Calculated properties

At the GGA-PBE level, Cu4Mg4AsP3 (P-43m) shows a conduction-band effective mass of 0.07 m₀.

At the LDA level, InAlN2 (P-6m2) (on the lattice of ScAlN2) shows a conduction-band effective mass of 0.20 m₀.

At the SCAN level, Lu2ZnO4 (I4/mmm) shows a conduction-band effective mass of 0.35 m₀.

According to GGA-PBE, Mg4As2O9 (P-3) (at p = 6 GPa) has a conduction-band effective mass of 0.39 m₀.

At the r²SCAN level, SnGe2SiO8 (Imm2) (at p = 4 GPa) shows a conduction-band effective mass of 0.29 m₀.

At the TASK level, ordered W0.5Mo0.5Se2 (P-6m2) (-1.6% (0001) biaxial strain) shows a conduction-band effective mass of 0.47 m₀.

According to GGA-PBE, Sr2CaHf2O7 (I4mm) has a conduction-band effective mass of 0.52 m₀.

At the r²SCAN level, Pb2Se2VO8Cl (P21) (shear strain of +0.75% between the [010] and [100] directions) (remark: doubtful) shows a conduction-band effective mass of 1.91 m₀.

At the GGA-PBEsol level, rutile germanium(IV) oxide (uniaxially strained by -1.6% along [100]) shows a conduction-band effective mass of 0.22 m₀.

At the PBE+D3 level, rocksalt calcium monosulfide (Fm-3m) (-1.5% (001) biaxial strain) (remark: doubtful) shows a conduction-band effective mass of 0.40 m₀.

At the GGA-PBEsol level, Ti2PbSrO6 (P4/mmm) shows a conduction-band effective mass of 0.63 m₀.

At the r²SCAN level, BaCaLuAsO6 (F-43m) shows a conduction-band effective mass of 0.39 m₀.

According to GGA-PBE, Ga2InYN4 (Cm) has a conduction-band effective mass of 0.10 m₀.

At the PBEsol+D3 level, ordered Cd0.5Zn0.5S (P3m1) (+1.5% (11-20) biaxial strain) shows a conduction-band effective mass of 0.14 m₀.

At the GLLB-SC level, NbNO (I41md) (at p = 4 GPa) shows a conduction-band effective mass of 0.51 m₀.

According to r²SCAN, NaKMnF4 (I4mm) has a conduction-band effective mass of 0.56 m₀.

At the GGA-PBEsol level, ordered W0.75Mo0.25O3 (P4) (ε_biax = -3.6% in the (100) plane, all other strains zero) (remark: doubtful) shows a conduction-band effective mass of 0.24 m₀.

According to GGA-PBEsol, ZnCdMg2S4 (Pm) (+0.75% (010) biaxial strain) has a conduction-band effective mass of 0.19 m₀.

At the revPBE level, O3-sodium cobalt oxide (R-3m) (at p = 15 GPa) (remark: doubtful) shows a conduction-band effective mass of 1.18 m₀.

At the r²SCAN level, Pb2AlBiO6 (Fm-3m) shows a conduction-band effective mass of 0.24 m₀.

At the LDA level, B4N3P (Pmm2) shows a conduction-band effective mass of 0.29 m₀.

According to GGA-PBEsol, KYHf2O6 (Amm2) (remark: doubtful) has a conduction-band effective mass of 1.10 m₀.

According to LDA (VWN), MgCdZnO3 (P3m1) (-3% biaxial strain in the (0001) plane, other dimensions held) has a conduction-band effective mass of 0.23 m₀.

According to LDA, TaBiBa2O6 (I4/m) has a conduction-band effective mass of 0.53 m₀.